Simulation summary

Task: estimate the hybrid DFT (HSE06) result for rhombohedral Zn<sub>3</sub>Pb<sub>2</sub>Se<sub>4</sub>Te (R3m).
Answer: calculated min. direct gap 1.247 eV

Q: What does OFR2 give for LuTaO4 (Cmc21) (remark: doubtful: it includes the strain energy of another functional's geometry)?
A: The formation enthalpy is -3.2 eV per atom.

Q: What does DFT (r2SCAN) give for CdZnSe2 (Cm)?
A: The cell volume per atom is 26 Å^3/atom.

Q: What does DFT (r2SCAN) give for tetragonal NiTaGe<sub>2</sub> (P4/mmm)?
A: The cell volume per atom is 15 Å^3/atom.

Q: What does rVV10 give for trigonal WHfSe<sub>2</sub>Te<sub>2</sub> (P3m1)?
A: The bulk modulus is 37 GPa.

Task: estimate the hybrid DFT (HSE06) result for tetragonal Ga<sub>4</sub>As<sub>2</sub>BiP (I-4).
Answer: calculated bandgap 0.7 eV

Task: estimate the rVV10 result for trigonal Pt<sub>2</sub>ZrSSe<sub>5</sub> (P3m1).
Answer: formation enthalpy -0.7 eV per atom

Q: What does DFT-PBEsol give for orthorhombic MgAgCa<sub>2</sub> (Amm2)?
A: The crystal density is 3.077 g/cm3, the average nearest-neighbor distance ⟨d<sub>NN</sub>⟩ is 3.033 Å, the lattice parameter along the a axis is 4.621 Å, the cell length b is 4.198 Å, the lattice parameter c is 11.81 Å and the average nearest-neighbor distance at the 7-coordinate Ca site is 3.293 Å.

Task: estimate the hybrid DFT (HSE06) result for trigonal ScNaSe<sub>2</sub> (P-3m1).
Answer: calculated min. direct gap 2.999 eV

Task: estimate the DFT-PBEsol result for TiNbSnC (P-3m1).
Answer: N(E) within ~0.2 eV of E<sub>F</sub> 0.476 states/eV per atom, G<sub>VRH</sub> 93.98 GPa, E<sub>VRH</sub> 235.1 GPa, C<sub>11</sub> 269.8 GPa, C<sub>12</sub> 99.87 GPa and C<sub>13</sub> 99.65 GPa

Task: estimate the DFT (r2SCAN) result for rhombohedral Al<sub>2</sub>Co<sub>3</sub>Mo<sub>3</sub> (R32) (at 12 GPa).
Answer: lattice parameter along the a axis 6.843 Å, lattice parameter c 7.451 Å, crystal density 8.550 g/cm3, average nearest-neighbor distance ⟨d<sub>NN</sub>⟩ 2.384 Å, min. Al–1NN distance 2.507 Å and maximum first-shell Al–neighbour separation r<sub>max</sub> 2.981 Å

Task: estimate the PET-OMAD-S+D3(BJ) (machine-learned potential) result for cubic HgTe (mercury(II) telluride) (F-43m) (under uniaxial strain of -1% in the [111] direction).
Answer: lowest ω<sub>opt</sub>(Γ) (< 0 if imaginary) 120.5 cm-1

Task: estimate the WC result for tetragonal ScY<sub>2</sub>ZnC (P4/mmm).
Answer: N(E) within ~0.2 eV of E<sub>F</sub> 0.849 states/eV per atom

Task: estimate the DFT-PBEsol result for cubic Ba<sub>2</sub>AlTaO<sub>6</sub> (barium aluminum tantalate) (Fm-3m) (under uniaxial strain of +1.5% in the [001] direction).
Answer: energy relative to the unstrained structure 1.521 meV/atom and uniaxial stress (+ tensile, − compressive) 2.686 GPa

Task: estimate the HSE12s result for trigonal ordered In<sub>0.5</sub>Al<sub>0.5</sub>Sb (P3m1) (+4.5% biaxial strain in (11-20), no Poisson relaxation).
Answer: calculated min. direct gap 0.231 eV

Task: estimate the r²SCAN-L result for MgRuPdIn (F-43m) (-1.6% biaxial strain in the (111) plane).
Answer: calculated bandgap 0.0 eV